First-principles data

* OsSbTe (space group P21/c): r²SCAN (remark: doubtful: two programs disagree under PBEsol) formation enthalpy -0.16 eV/atom
* Ga2AsBi (space group I-42d, tetragonal): GGA-PBEsol formation enthalpy -0.10 eV/atom
* La3Ga3Ge (lanthanum gallium germanide) (space group Imm2, orthorhombic): HSE (remark: doubtful: it includes the strain energy of another functional's geometry) formation enthalpy -0.81 eV/atom
* Ta2W3C5 (tantalum tungsten carbide) (space group P-6m2, hexagonal): HSE formation enthalpy -0.22 eV/atom
* PdCoNiRhO6 (space group R3, rhombohedral): r²SCAN (remark: doubtful: two programs disagree under PBEsol) formation enthalpy -0.98 eV/atom
* Rh-Ni-Cu-Zn compound RhNiCuZn (space group F-43m, cubic): vdW-DF-cx (remark: doubtful: it includes the strain energy of another functional's geometry) formation enthalpy -0.10 eV/atom
* Y6SbTe3S2 (space group C2/m, monoclinic): r²SCAN+rVV10 formation enthalpy -1.81 eV/atom
* Ti-Zn-Ga compound Ti3Zn2Ga (space group Cmmm, orthorhombic): GGA-PBEsol formation enthalpy -0.34 eV/atom
* ZrTiS2Se2 (space group P2/m, monoclinic), 2D form, 1 layer: DFT-LDA formation enthalpy -1.40 eV/atom
* Zr2TiPt2NiGe3 (space group Imm2, orthorhombic): HSE formation enthalpy -1.02 eV/atom
* La-Y-Ni-Cu compound LaYNiCu (space group F-43m, cubic): r²SCAN formation enthalpy -0.19 eV/atom
* Ta-Nb-Mo compound TaNb2Mo3 (space group Pmma, orthorhombic): DFT-LDA (remark: doubtful: it includes the strain energy of another functional's geometry) formation enthalpy -0.08 eV/atom
* Zr4AuAs (zirconium gold arsenide) (space group P4/mcc, tetragonal): r²SCAN formation enthalpy -0.71 eV/atom
* PdPS (space group P213, cubic): r²SCAN (remark: doubtful: it includes the strain energy of another functional's geometry) formation enthalpy -0.43 eV/atom
* Cs4RhO4 (cesium rhodium oxide) (space group C2/m, monoclinic): SevenNet-l3i5 (machine-learned potential) formation enthalpy -1.09 eV/atom
* Mg4Zn3 (space group P63/m): MACE-MPA-0 (machine-learned potential) formation enthalpy -0.04 eV/atom